Computed values

Formula & Space group & System & Theory & D(E) averaged from about 0.4 eV below to about 0.4 eV above E$_{F}$ [states/eV per atom] \\
\hline
InNi$_{6}$Ta & P4/mmm, No. 123 & $\mathrm{Ag_{Ni}}$ center (next to 2 In, 8 Ni and 2 Ta), 1 out of 24 & AM05 & 0.438 \\